Simulation summary

* W at the Σ5 (310)[001] symmetric tilt grain boundary in bcc Mo, solute in place of Mo, solute density per area 3.19 nm⁻²: DFT (r2SCAN) (remark: the solute's site lies off the boundary plane) nearest-neighbor W-Mo distance (shortest) 2.64 Å, tungsten solute charge by Bader partitioning -0.16 e, segregation-induced normal expansion of the grain boundary, relative to the undecorated boundary 0.01 Å